reaction SiH2I2* → SiHI2* + H* on Si-terminated CoSi2(111) precovered with 1.3 iPr-amd per nm², 1.49 nm² cell, iPr-amd: N,N'-diisopropylacetamidinate by harmonic transition-state theory on r2SCAN+rVV10//rev-vdW-DF2 (remark: the same calculation in rev-vdW-DF2 missed its lab check on clean surfaces' barriers; the barrier may be too low, as DFT didn't follow the whole path) → log₁₀ of the forward rate constant k_f (s⁻¹) at 200 °C 8.5, log₁₀ of the forward rate constant k_f (s⁻¹) at 300 °C 9.3, log₁₀ of the forward rate constant k_f (s⁻¹) at 400 °C 9.8, log10(k_rev/s⁻¹) at 300 °C, per site at unit coverages 0.3, log10 of the reactive sticking coefficient at 300 °C, neglecting site blocking by the layer -3.1
polar orthorhombic (Pca21) HfO2 with Tb on 12.5% of the cation sites and compensating vacancies on 3.12% of the O sites, stress-free, one quasi-random Hf28Tb4O62 cell, uniform polarization reversal with oxygen crossing the cation planes, through Pbcm by LDA (remark: not checked against measurements) → ferroelectric switching energy barrier 175.7 meV per formula unit, energy of the polarization-reversed state with respect to the starting state, for a fixed dopant arrangement 23.0 meV per formula unit, ½ΔP on switching, c-axis component 70.4 μC/cm2
baddeleyite-type hafnium oxide, complex formed by Ca replacing Hf and Ta replacing Hf, in its lowest form at each charge by r2SCAN (remark: not checked against measurements) → V_rel (q = -1, E_F = VBM) 4.4 Å³, relaxation volume for q = -1, E_F at the CBM 3.6 Å³, ∂E^f/∂ε_biax, (001) plane, tensile ε > 0, q = -1, E_F = VBM -111 meV/%, linear coefficient of E_f(ε) for uniaxial stress in the [100] direction, ε > 0 in tension, charge state -1, ε_F at the VBM -71 meV/%
N2H4 adsorbed on Mo(110) with a precoverage of 4.5 N(CH3)2 nm⁻², 1.12 nm² cell by RPBE//rev-vdW-DF2 (remark: the same calculation in rev-vdW-DF2 missed its lab check on clean surfaces; the layer rearranges into a higher form than its reference, and a lower one may exist) → energy of adsorption (negative = exothermic) 0.15 eV, adsorption energy penalty vs. the clean surface (positive = weaker binding) 1.06 eV
Si–Si cleavage step in silicon wet etching by aqueous HF2⁻ with NH4⁺ (cluster model SiH2(OH)-SiH3), 3 further explicit waters, etchant at 1 mol/L, its parts already together, a second alternative to the lowest path found, associative path by PBE0-D3(BJ)/SMD//B3LYP-D4 (remark: this method missed its lab check) → Gibbs free energy barrier at 25 °C (largest rise from the reactants or any preceding minimum) 80.4 kJ mol⁻¹
Ti solute occupying a host-atom site in the Σ5 (310)/[001] symmetric tilt GB of fcc Cu, one Ti atom per 0.20 nm² of boundary, pulled along its normal at 0 K with the lateral lattice held, 40-site bicrystal 3.6 Å across at its narrowest with boundaries 12 Å apart, strain counted from the clean bicrystal's length, tension positive by PBEsol → normal component of stress at 0% extension -1.1 GPa, normal component of stress at 3% extension 4.5 GPa, normal component of stress at 6% extension 9.5 GPa, normal component of stress at 9% extension 13.7 GPa, normal component of stress at 12% extension 16.9 GPa, normal component of stress at 15% extension 19.4 GPa
4H-silicon carbide (space group P6_3mc), Ca replacing C, 4H polytype, hexagonal (h) C site, charge +2, Ca relaxed off the site, no free-carrier scattering, 1e20 defects/cm³ by r2SCAN + T-matrix and Boltzmann transport (remark: this method missed its lab check on dopants that give free carriers; the defect's scattering is probably a little low; rough, as its electronic state depends on the k-points) → mean defect-induced phonon scattering rate at 2 THz 1.1 ns⁻¹, mean defect-induced phonon scattering rate at 3 THz 14 ns⁻¹, mean defect-induced phonon scattering rate at 4 THz 410 ns⁻¹, mean defect-induced phonon scattering rate at 6 THz 170 ns⁻¹, mean defect-induced phonon scattering rate at 8 THz 170 ns⁻¹, mean defect-induced phonon scattering rate at 12 THz 170 ns⁻¹
Cr atom adsorbed on the surface of a freestanding 1T-HfS2 monolayer by rev-vdW-DF2 (remark: not checked against measurements) → E^f[D^0] with bcc Cr as the Cr reservoir 1.67 eV
otherwise clean Ge(001)-2×1, reaction CH3* + H* → CH4(g) (recombinative desorption) at neighbouring atoms of two dimers in one row (Ge-CH3 and Ge-H), 2.56 nm² cell by transition-state theory on RPBE//r2SCAN+rVV10 (remark: r2SCAN+rVV10 missed its lab check on barriers) → log10 of the rate constant in s⁻¹ at 300 °C -8.7, log10 of the rate constant in s⁻¹ at 400 °C -5.4, log10 of the rate constant in s⁻¹ at 500 °C -3.0
(100) surface of HfF4 with one extra HfF4 unit, reaction HfI2* + F* + SiI4(g) → HfI3* + SiFI3(g) at the added Hf atom (originally bonded to 6 F), 1.52 nm² cell by HSE06-D3(BJ)//r2SCAN+rVV10 (remark: not checked against measurements) → energy of reaction for ligand uptake -0.12 eV
isolated Al(ads) at step B (triangular microfacet) of Re(0001) by RPBE (remark: the same calculation in r2SCAN+rVV10 missed its lab check on barriers) → E_a for hopping on the upper terrace 0.217 eV, diffusion barrier for hopping along the lower step edge 0.321 eV, barrier for adatom descent by rolling over the step edge, from the upper-edge site 0.416 eV, additional step-edge barrier for hopping down, taken as descent saddle energy minus terrace saddle energy 0.317 eV, E_ex for descent of the step (from the upper edge) 0.896 eV, saddle-point energy for step descent by exchange relative to the terrace-diffusion saddle point 0.797 eV
aqueous [Ru(C2H5O7P2)(OH)(H2O)2], octahedral, triplet, ligand bound by 1 alcohol O and 2 phosphoryl O, protonated at phosphoryl O ×2; ligand, in any protonation state: 1-hydroxyethane-1,1-diphosphonate by ωB97M-V/SMD//B3LYP-D4 with no outer waters → Ru–O(ligand alcohol) Wiberg bond index 0.79, lowest Wiberg bond order from ruthenium to the ligand's P-bound O 0.42, highest Wiberg index of the Ru–O(phosphoryl) bonds to the ligand 0.49, Wiberg index W_Ru–OH 0.81, lowest Ru–O(H2O) WBI 0.28, highest Wiberg bond index (WBI) between Ru and a coordinated water molecule 0.32
magnesium- and molybdenum-codoped wurtzite GaN, with 37.5% and 12.5% of cation sites occupied, respectively, stress-free, one quasi-random Ga24Mg18Mo6N48 cell by r2SCAN+rVV10 (remark: not checked against measurements) → a 3.293 angstrom, c-axis length 5.192 angstrom
coherently strained Si0.5Ge0.5 on (001) silicon, Ge atom (bonded to 1 Si at 2.40 Å and 2 Ge at 2.46 to 2.51 Å; 3.5 Å from the defect's centre; 3.2 Å into the Si0.5Ge0.5 from the interface) at a Ge vacancy (charge -2; 0.7 Å into the Si0.5Ge0.5 from the interface) in a stack by HSE06 ΔSCF (remark: atoms' shifts narrowly missed their lab check; one small model of the interface) → Ge 2p binding energy minus its average over interior sites of the Si0.5Ge0.5 without the defect -0.95 eV
one S atom on free-standing graphene with a C6-ring vacancy, where it lands by RPBE-D3(0) on r2SCAN+rVV10 geometries → size of the largest atomic magnetic moment antiparallel to the main moment, integrated over its PAW sphere 0.52 μ_B, largest site-projected magnetic moment, absolute value within its PAW sphere 0.52 μ_B
[Te(H3SiO4)(OH)3(H2O)] dissolved in water, square pyramidal, singlet, ligand bound by 1 O, protonated at O ×3; ligand, in any protonation state: silicate by ωB97M-V/SMD//B3LYP-D4 with 12 explicit outer waters → sum of IAO charges on the outer-shell water molecules 0.14 e
amorphous ternary oxide containing indium and gallium in a mole ratio of 2 to 1, O atom (bonded to 2 In and 1 Ga; 2.80 Å from the defect) at interstitial H (charge -1; as H on metal; nearest metals In at 1.8 Å, In at 2.0 Å, Ga at 2.7 Å, In at 3.5 Å and In at 3.6 Å) by r2SCAN (remark: not checked against measurements; a learned potential made the glass; usually not the lowest form at this charge; includes a lasting rearrangement of the glass; without the cell's charged background, about 0.2 eV higher per unit of positive charge; with the core hole its sign may differ) → initial-state chemical shift of the O 1s binding energy from its mean in the defect-free film 0.62 eV, change in the atom's initial-state O 1s binding energy on introducing the defect 0.25 eV
the aqueous cleavage of the Si-N bond of Si(OSiH3)(NH2)2-NHSiH3 (a cluster model of silicon oxynitride) by HF2⁻ with NH4⁺, 3 further explicit waters, etchant at 1 mol/L, its parts already together, associative path by ωB97M-V/SMD//B3LYP-D4 (remark: this method missed its lab check) → Gibbs free energy of the reactant complex relative to the separated reactants at 25 °C 25.4 kJ mol⁻¹, activation free energy from the separated reactants to the first transition state (Si–F bond formation) at 25 °C 26.5 kJ mol⁻¹, Gibbs free energy of the first intermediate (adduct) relative to the separated reactants at 25 °C -35.2 kJ mol⁻¹, relative Gibbs energy of TS2 (2 H transfers, 25 °C, separated reactants = 0) 0.2 kJ mol⁻¹, ΔG(separated reactants → adduct Int2) at 25 °C -28.2 kJ mol⁻¹, relative Gibbs energy of the third transition state (Si-F bond formation, 25 °C, separated reactants = 0) -5.2 kJ mol⁻¹
bare WC(0001), ending in W, ordered monolayer of the carboxylic acid C9H18O2 (R-COOH → RCOO* + ½ H2, R = octyl), 3.9 molecules per nm², 2 per cell by BEEF-vdW on rev-vdW-DF2 geometries (remark: this kind of calculation missed its lab check; such changes were mostly too negative; a carboxylate has bent over, and binds through its carbon too) → overlayer-induced change in work function ΔW -1.27 eV
Si (space group Fd-3m), interstitial Ag at the perfect 60° dislocation, Burgers vector 1/2⟨110⟩, line along ⟨110⟩, glide plane (111), core structure: glide set, with a 5/7 ring and its core atoms paired along the line, one defect per 15.4 Å of line by r2SCAN → shortest interatomic distance from Ag in the bulk crystal (charge state +1) 2.50 angstrom, Löwdin atomic charge on Ag in the bulk (q = +1) 0.88 e
amorphous ternary oxide containing indium and gallium in a mole ratio of 1 to 5, O atom (bonded to 1 In and 2 Ga; 3.05 Å from the defect) at an O vacancy holding one H (charge -1; as H on metal; the missing O was bonded to 1 In and 2 Ga; nearest metals Ga at 1.3 Å, Ga at 2.0 Å, In at 2.2 Å, Ga at 3.5 Å and Ga at 3.6 Å) by HSE06 on r2SCAN geometries (remark: such values missed their lab check; a learned potential made the glass; metals trap two of the electrons, and in HSE06 such forms are almost never as stable as charge +1; the sign means little, as η is near 1) → ¹⁷O quadrupole coupling constant (C_Q) 5.57 MHz
zinc-blende GaP (space group F-43m), Pd on Ga's site, charge 0, spin 3/2, about Td symmetry, nucleus: Pd with 4 P at 2.36 Å, part of the defect and with the most spin by PBEsol on HSE06 geometries (remark: the ground state is unsure) → net spin within the atom's Voronoi cell 0.775 electrons
a Ge dangling bond (backed by two Si and one Ge) near the interface of SiO2 on relaxed Si0.25Ge0.75(001), 1.4 Å into the Si0.25Ge0.75 from interface 1, total charge 0, reaction: Ge• + NH3 → Ge-NH2 + H by LC-ωPBE + transition-state theory with a kT/h prefactor (remark: one path at one site in one model; the bonds that change differ from those named; the released atom ends up bonded, not free; an end point may not be fully relaxed; the products have a lower arrangement; not checked against measurements) → zero-point-corrected log10 of the reverse reaction rate in s⁻¹ at 125 °C -1.0, zero-point-corrected log10 of the reverse reaction rate in s⁻¹ at 400 °C 4.9
the reaction IrCl(CO)3* → Ir(CO)3* + Cl* on Al/Ir-terminated IrAl(110) precovered with 5.9 Cl per nm², 1.02 nm² cell by harmonic transition-state theory on rev-vdW-DF2 (remark: this method missed its lab check on clean surfaces' barriers; the layer rearranges into a higher form than its reference, and a lower one may exist; an adsorbed state may be short-lived; the barrier may be far too high, as the top wasn't joined to the reactant; no saddle, as the path falls straight to the products; may be too fast, as any rise to the separated fragments isn't counted) → log₁₀ of the forward rate constant k_f (s⁻¹) at 200 °C 7.0, log₁₀ of the forward rate constant k_f (s⁻¹) at 300 °C 8.1, log₁₀ of the forward rate constant k_f (s⁻¹) at 400 °C 8.9
sinoite (disilicon dinitride oxide), complex formed by Al replacing Si and Al replacing Si, charge -1, spin 1/2, about C1 symmetry, nucleus: Al with 1 O at 1.70 Å and 3 N at 1.81 to 1.87 Å, part of the defect, 1.87 Å from the atom with the most spin by HSE06 (remark: the isotropic part lacks core polarization) → ²⁷Al isotropic hyperfine coupling constant -22.6 MHz, ²⁷Al dipolar hyperfine coupling b (A_∥ = a_iso + 2b) 0.51 MHz
Ge–Si bond oxidation by aqueous H2O2/HF in the GeH(OH)2-SiH3 cluster model of SiGe, 3 further explicit waters, etchant at 1 mol/L, its parts already together, multistep oxidation by ωB97M-V/SMD//B3LYP-D4 (remark: this method missed its lab check) → Gibbs free energy of the reactant complex relative to the separated reactants at 25 °C 11.9 kJ mol⁻¹, Gibbs energy of the first transition state relative to the separated reactants (Si-F forms, Ge-Si breaks and 4 H transfers, 25 °C) 49.1 kJ/mol, Gibbs energy of the first intermediate relative to the separated reactants (with the bond broken and nothing in its place, 25 °C) 0.9 kJ/mol, Gibbs free energy of the second intermediate (bond cleaved, nothing in its place) relative to the separated reactants at 25 °C -6.0 kJ mol⁻¹, Gibbs free energy of TS3 (2 H transfers) relative to the separated reactants at 25 °C 7.5 kJ mol⁻¹, ΔG_rel(INT3) vs. separated reactants, bond broken with nothing in its place, 25 °C -2.7 kJ mol⁻¹
wurtzite AlN (space group P63mc), Hf on Al's site next to Sc on Al's site, in its lowest form at each charge by r2SCAN (remark: not checked against measurements) → lowest principal elastic dipole moment at charge -1 and E_F = E_v (positive sign: defect expands the lattice) 7.1 eV, second-largest principal value of the elastic dipole tensor P_ij at q = -1 with the Fermi level at the valence band edge (positive sign for expansion) 31.2 eV, largest elastic dipole eigenvalue at charge -1, Fermi energy at the valence-band maximum (positive if the lattice expands) 31.5 eV
a free-standing (-111) film of 6 cation layers cut from monoclinic (P21/c) ZrO2, bare, doped with 1 N for O and 1 F for O per 44 Å² cell, dopants in the second cation layer by r2SCAN on r2SCAN+rVV10 geometries (remark: not checked against measurements) → N solution energy with HF and NH3 as sources and H2O as sink 1.544 eV per N, doping-induced change in the vacuum level difference (dopant-side surface minus opposite surface) 0.08 eV
reaction 9/4 Pt(s) + O3(g) → 3/4 Pt3O4(s) by rev-vdW-DF2 (remark: not checked against measurements) → reaction energy (electronic) -4.14 eV, Δ_rG at 200 °C, p_i = 1 bar for every gas -3.08 eV, Δ_rG at 300 °C, p_i = 1 bar for every gas -2.87 eV, Δ_rG at 400 °C, p_i = 1 bar for every gas -2.67 eV
hydrogen-passivated Si0.5Ge0.5(100)-2×1 surface (one H on each dimer atom), Si atom (in C4H13N2Si; bonded to H and 2 N, and to Si of the surface) of the adsorbed product of the step Si-H* + SiH(NMe2)3 → Si-SiH(NMe2)2* + HNMe2, coverage 0.82 per nm² by HSE06 ΔSCF on r2SCAN+rVV10 geometries (remark: not checked against measurements; one random arrangement of the alloy; the product may have lower forms) → Si 2p3/2 CLS vs. Si bonded to H and 3 N in gas-phase SiH(NMe2)3 -1.23 eV
amorphous ternary oxide containing indium and zinc in a mole ratio of 1 to 2, O atom (bonded to 2 In and 2 Zn; 2.81 Å from the defect) at an O vacancy holding one H (charge +1; as H on metal; the missing O was bonded to 2 In and 2 Zn; nearest metals Zn at 1.9 Å, In at 2.0 Å, Zn at 2.3 Å, In at 2.4 Å and Zn at 3.3 Å) by r2SCAN (remark: not checked against measurements; a learned potential made the glass; without the cell's charged background, about 0.2 eV higher per unit of positive charge; with the core hole its sign may differ) → initial-state chemical shift of the O 1s binding energy from its mean in the defect-free film 0.03 eV, change in the atom's initial-state O 1s binding energy on introducing the defect -0.11 eV
borophosphosilicate glass (Si28B6P4O75, B:P:Si = 3:2:14), reaction Si-O + H2S → Si-SH + H-O of one molecule with one Si-O bond, at one 1.6 Å bond picked for a low product, with the attacked Si bonded to 4 O, and the leaving O to 1 B and 1 Si at an angle of 140° to the bond by r2SCAN on r2SCAN+rVV10 geometries (remark: the same calculation in r2SCAN+rVV10 missed its lab check on reaction energies; the glass is a bond-switching model) → reaction energy ΔE referenced to the isolated molecule and the bare glass, negative if favorable 0.40 eV